Simulation summary

Crystal & Space group & System & Theory & Remark & Result \\
\hline
(100) ScRhAu₂ surface & I4̄m2, no. 119 & thickness t = 4.0 Å & SG4 & - & theoretical bandgap 0.00 eV \\
Hf₆N₂O & P3̄1m, no. 162 & neutral V_Hf, 27-atom simulation cell & r2SCAN & - & electronic density of states near the Fermi level (within about 0.4 eV) 0.574 states/eV per atom \\
Sr3V2O8 & R-3m & Al substituting for V, 12.5% Al & DD-r2SCANH & - & total magnetic moment per cell 2 Bohr magnetons \\
Ni₂In₃ & P3̄m1, no. 164 & Cr_Ni, 1 out of 12 & r2SCAN & - & length of lattice vector a 4.403 Å; unit-cell edge length c 5.335 Å; average distance from the dopant site to its 11 nearest neighbors 2.809 Å; change in average atomic volume 1.795 % \\
HfTiRu & Cmcm, no. 63 & - & r2SCAN & - & heat of formation -0.52 eV/atom \\
ordered CaSn₀.₇₅Ge₀.₂₅N₂ & R3̄m, no. 166 & neutral Caᵢ, 32-atom simulation cell & r2SCAN & - & largest displacement magnitude among host-lattice atoms 1.620 Å \\
(010) YbPtGe surface & Pnma, no. 62 & thickness t = 6.5 Å & r2SCAN+D3(BJ)-ATM & - & specific surface energy 1.57 J/m^2 \\
La₃Pt₃P₂ & - & (001) film, around 8 Å in thickness, indices relative to the ordered structure's axes & optB86b-vdW & - & work function 3.99 eV \\
YbCrO3 & Pnma & - & mTASK & 4f levels left out; 4f moments left out & theoretical widest gap in the density of states around EF 2.068 eV; theoretical energy gap between occupied and unoccupied states 2.068 eV \\
CaNi₃Al₂ & P6/mmm, no. 191 & neutral V_Ca, 36-atom cell, chemical potentials of the pure elements & r2SCAN & - & defect formation energy 2.37 eV \\
K₂SCl₆ & Fm3̄m, no. 225 & - & DD-RSH-CAM & - & theoretical widest gap in the density of states around EF 4.010 eV; theoretical energy gap between occupied and unoccupied states 4.010 eV \\
(110) CdSnBi₂ surface & I4̄2d, no. 122 & thickness t = 7.1 Å & HSE06 & - & theoretical minimum direct band gap 0.608 eV \\
Y3Ir7B2 & C2/m & neutral Y vacancy (20-fold site), 36-atom cell, from the pure elements & r2SCAN & - & defect formation energy 4.44 eV \\
(101̄0) Ni₂Si surface & P6̄2m, no. 189 & thickness t = 11.1 Å & r2SCAN+rVV10 & doubtful: it includes the strain energy of another functional's geometry & specific surface energy 2.59 J/m^2 \\
K₂SrZn₂S₄ & C2/m, no. 12 & - & SevenNet-0+D3(BJ) (machine-learned potential) & - & volume 24.6 Å^3/atom \\
La₈AsSe₄S₃ & R3̄m, no. 166 & neutral V_La (next to 1 As, 2 S and 3 Se), 32-atom simulation cell & HSE06 & - & electronic density of states near the Fermi level (within about 0.4 eV) 0.378 states/eV per atom \\
Cs₄Au₂AsBi & Amm2, no. 38 & neutral V_As, 32-atom simulation cell & r2SCAN+D3(BJ) & - & largest atomic spin magnetic moment 0.049 Bohr magnetons \\
ordered TiAuAl₁.₅Ga₀.₅ & Fmmm, no. 69 & - & r2SCAN & - & volume 15.7 Å^3/atom \\
(112̄0) α-Ga₂O₃ surface & R3̄c, no. 167 & thickness t = 5.0 Å & r2SCAN & - & ionisation energy 7.19 eV \\
Ti₂CoCu & Fm3̄m, no. 225 & - & r2SCAN & - & length of lattice vector a 6.002 Å \\
CrRh₂ & P6₃/mmc, no. 194 & - & PBEsol & - & volume 12.8 Å^3/atom \\
Ba₂CuN₂ & I4/mmm, no. 139 & - & SCAN+rVV10 & - & electronic density of states near the Fermi level (within about 0.4 eV) 0.581 states/eV per atom \\
(100) ZrSi2-type HfGe₂ surface & - & thickness t = 9.5 Å & r2SCAN & doubtful: the cell's symmetry or starting geometry may have kept it from a lower structure & work function 4.57 eV \\
Hf₂InC MAX phase & P6₃/mmc, no. 194 & - & PBEsol & - & electronic density of states near the Fermi level (within about 0.4 eV) 0.262 states/eV per atom \\
(101̄0) MnSe surface & P6₃mc, no. 186 & thickness t = 3.6 Å & r2SCAN+SOC & not the ground state; doubtful: it includes the strain energy of another functional's geometry & specific surface energy 0.38 J/m^2 \\
Y3ScIn4 & P4/mmm & neutral In vacancy (8-fold site), 32-atom cell & r2SCAN & - & electronic density of states near the Fermi level (within about 0.4 eV) 0.622 states/eV per atom \\
Ga3Al2N2As3 & R3m & - & PET-OMAD-S (machine-learned potential) & without LO-TO splitting & highest phonon wavenumber at q = 0 (without LO–TO splitting) 606 cm⁻¹ \\
InGaS3 & P61 & Nb substituting for In, 1 in 6 & r2SCAN & - & total magnetic moment per cell 2 Bohr magnetons; largest atomic spin magnetic moment 1.225 Bohr magnetons \\
Zr₃Au & P4/mmm, no. 123 & - & r2SCAN & - & electronic density of states near the Fermi level (within about 0.2 eV) 0.745 states/eV per atom \\
ordered Ga₀.₂Al₀.₈As₀.₄Sb₀.₆ & I4̄m2, no. 119 & - & HISS & - & theoretical bandgap 1.84 eV \\
ordered Ge₀.₅Si₀.₅O₂ & Pmmm, no. 47 & S_O (next to 3 Ge), 1 out of 32 & GW (G₀W₀@r2SCAN) & - & theoretical widest gap in the density of states around EF 5.177 eV; theoretical energy gap between occupied and unoccupied states 5.177 eV \\
Al₂Sn₂Si₂O₁₁ & P1̄, no. 2 & - & r2SCAN+D3(BJ) & - & direction-averaged hole mass mh (harmonic mean) 3.338 m0 \\